Simulation summary

Compound  Symmetry  Case  Functional  Remark  Result
ordered Zn0.25Hg0.75Se  Amm2  -  LDA  -  highest Γ-point phonon frequency of the simulation cell 210.3 cm^-1; ΔE_mix vs. P42/mnm HgSe and P42/mnm ZnSe 18.05 meV atom⁻¹
La2AuGe  Amm2  keeping the La2RhGe lattice  rMS-RPBEl  -  D(E) averaged from about 0.2 eV below to about 0.2 eV above E_F 0.779 states/eV per atom; average electron speed at the Fermi level 3.100 10⁵ m/s
Mo3Al2  P4/mbm  -  r2SCAN+rVV10  -  cell volume per atom 15 Å^3/atom
NaAlSe2  C2  +2.4% axial strain in the [010] direction  GGA-PBEsol  without LO-TO splitting  highest-frequency Γ mode without LO–TO splitting 436 cm^-1